Simulation summary

We ran PBEsol+SOC on TiN (titanium(III) nitride) and found that its DOS near E_F (about ±0.2 eV) is 0.400 states/eV per atom and its average Fermi velocity is 7.358 10⁵ m/s.

When MnCdTe₂ (space group P4/mmm, tetragonal) is calculated with GGA-PBEsol (remark: not the ground state), the DOS near E_F (about ±0.2 eV) is 0.334 states/eV per atom, the average Fermi velocity is 6.061 10⁵ m/s, the spin polarization near E_F is 18.10 % and the maximum local spin moment is 4.096 Bohr magnetons.

When RhRu₃ (space group P6̄m2, hexagonal) (-1.5% biaxial strain in the (0001) plane, other dimensions held) is calculated with GGA-PBE, the DOS near E_F (about ±0.2 eV) is 0.869 states/eV per atom, the average Fermi velocity is 5.377 10⁵ m/s, the total energy per atom referenced to zero strain is 14.09 meV atom⁻¹ and the average in-plane stress (tensile positive) is -11.60 GPa.

When AlAg (space group Pm, monoclinic) (+3% biaxial strain in the (001) plane) is calculated with DFT-LDA, the DOS near E_F (about ±0.2 eV) is 0.301 states/eV per atom.

We ran r²SCAN on AgNb (space group Pmma, orthorhombic) and found that its DOS near E_F (about ±0.2 eV) is 0.580 states/eV per atom and its average Fermi velocity is 4.738 10⁵ m/s.

We ran WC on L10 FeNi and found that its DOS near E_F (about ±0.2 eV) is 0.635 states/eV per atom, its average Fermi velocity is 4.575 10⁵ m/s, its spin polarization near E_F is -26.77 % and its maximum local spin moment is 2.549 Bohr magnetons. Experiment gives Fe0.5Ni0.5 (alloy, Fm-3m) an ordered moment of 2.54 μB (single crystal, for Fe, 300 K, disordered, neutron scattering).

We ran GGA-PBEsol on MoSi2-type AlAu₂ and found that its DOS near E_F (about ±0.2 eV) is 0.239 states/eV per atom and its average Fermi velocity is 11.55 10⁵ m/s.

We ran GGA-PBEsol on SrTi2HfO6 (space group P4/mmm) and found that its DOS near E_F (about ±0.2 eV) is 0.470 states/eV per atom.

When Zn₃V (space group Pm3̄m, cubic) (-3% biaxial strain in the (001) plane) is calculated with GGA-PBE, the DOS near E_F (about ±0.2 eV) is 0.492 states/eV per atom, the average Fermi velocity is 3.552 10⁵ m/s, the total energy per atom referenced to zero strain is 16.33 meV atom⁻¹ and the average in-plane stress (tensile positive) is -6.798 GPa.

We ran DFT-LDA on Cr (elemental chromium) (space group Im3̄m, cubic) (remark: doubtful) and found that its DOS near E_F (about ±0.2 eV) is 0.676 states/eV per atom, its average Fermi velocity is 5.580 10⁵ m/s, its Hill shear modulus is 134.3 GPa, its VRH Young's modulus is 352.7 GPa, its single-crystal elastic constant C11 is 581.5 GPa and its single-crystal elastic constant C12 is 180.0 GPa. Experimentally, it has a shear modulus of 121 GPa (treated as isotropic solid), a Young's modulus of 279.1 GPa (293 K), a C11 of 348 GPa (bcc) and a C12 of 67.8 GPa (bcc, single crystal, 298 K).

When NbTiCN (space group R3m, rhombohedral) is calculated with r²SCAN, the DOS near E_F (about ±0.2 eV) is 0.336 states/eV per atom and the average Fermi velocity is 6.454 10⁵ m/s.

We ran PW91 on B2 PtSc and found that its DOS near E_F (about ±0.2 eV) is 0.634 states/eV per atom and its average Fermi velocity is 6.808 10⁵ m/s.